## Si(111), with one H on each top Si atom, after adsorbing 3.5 HF per nm², removal of one surface atom as SiF3(g), 1.15 nm² cell
HSE06//r2SCAN+rVV10 results
remark: not checked against measurements; a rebuilt layer, which a real surface needn't reach; an upper bound
ΔE_removal at the most favorable site found, with any ligands drawn from the surface: 3.11 eV

## Cl/Cu(100) with 1.0 Cl atoms nm⁻² adsorbed on the originally clean surface, removal of one surface atom as CuCl(g), in-plane supercell area: 1.01 nm2
rev-vdW-DF2//r2SCAN+rVV10 results
remark: not checked against measurements; an upper bound
ΔE_removal at the most favorable site found, with any ligands drawn from the surface: 3.83 eV

## initially bare TiN(100) after replacing 2.8 N per nm² with O, removal of one surface atom as Ti(g), in-plane supercell area: 0.71 nm2
RPBE//r2SCAN+rVV10 results
remark: not checked against measurements; an upper bound
ΔE_removal at the most favorable site found, with any ligands drawn from the surface: 6.84 eV

## AlN(10-10), with one NH2 on each top Al and one H on each top N, after adsorbing 4.3 HF per nm², removal of one surface atom as NH3(g), 0.93 nm² cell
RPBE//r2SCAN+rVV10 results
remark: not checked against measurements; an upper bound
ΔE_removal at the most favorable site found, with any ligands drawn from the surface: 0.15 eV

## initially clean NiAl(110) after adsorption of 1.1 O atoms per nm², removal of one surface atom as AlO(g), in-plane supercell area: 0.92 nm2
r2SCAN+rVV10 results
remark: not checked against measurements; an upper bound
ΔE_removal at the most favorable site found, with any ligands drawn from the surface: 7.01 eV

## O/Rh(100) with 27.9 O atoms nm⁻² adsorbed on the originally clean surface, removal of one surface atom as RhO2(g), in-plane supercell area: 1.15 nm2
r2SCAN+rVV10 results
remark: not checked against measurements; a rebuilt layer, which a real surface needn't reach; an upper bound; its electronic state is in doubt
ΔE_removal at the most favorable site found, with any ligands drawn from the surface: 7.39 eV

## initially clean GaAs(110) after adsorption of 8.9 Cl atoms per nm², removal of one surface atom as AsCl3(g), in-plane supercell area: 1.35 nm2
HSE06//r2SCAN+rVV10 results
remark: not checked against measurements; a rebuilt layer, which a real surface needn't reach; an upper bound
ΔE_removal at the most favorable site found, with any ligands drawn from the surface: 3.09 eV

## H/Mo(110) with 1.2 H atoms nm⁻² adsorbed on the originally clean surface, removal of one surface atom as Mo(g), in-plane supercell area: 0.84 nm2
RPBE//r2SCAN+rVV10 results
remark: not checked against measurements; an upper bound
ΔE_removal at the most favorable site found, with any ligands drawn from the surface: 6.98 eV

## initially bare Al(111), after adsorbing 29.0 O per nm², removal of one surface atom as Al(g), 0.83 nm² cell
rev-vdW-DF2//r2SCAN+rVV10 results
remark: not checked against measurements; a rebuilt layer, which a real surface needn't reach; an upper bound
ΔE_removal at the most favorable site found, with any ligands drawn from the surface: 3.42 eV

## slab of Si0.5Ge0.5(100)-(2×1) with each dimer atom's dangling bond saturated by one H and a further 13.1 O atoms adsorbed per nm², removal of one surface atom as GeO(g), in-plane supercell area: 1.23 nm2
r2SCAN+rVV10 results
remark: not checked against measurements; a rebuilt layer, which a real surface needn't reach; an upper bound; one random arrangement of the alloy
ΔE_removal at the most favorable site found, with any ligands drawn from the surface: 4.27 eV

## GaN(10-10), initially unterminated, after 4.1 N/nm² were exchanged for 3 Cl each, removal of one surface atom as GaCl3(g), in-plane supercell area: 0.99 nm2
r2SCAN+rVV10 results
remark: not checked against measurements; a rebuilt layer, which a real surface needn't reach; an upper bound
ΔE_removal at the most favorable site found, with any ligands drawn from the surface: 2.00 eV

## 0.9 HCl/nm² adsorbed on hydroxylated monoclinic HfO2(001) with an initial bridging-OH coverage of 7.6 nm⁻², removal of one surface atom as H2O(g), in-plane supercell area: 1.05 nm2
r2SCAN+rVV10 results
remark: not checked against measurements; an upper bound
ΔE_removal at the most favorable site found, with any ligands drawn from the surface: 1.76 eV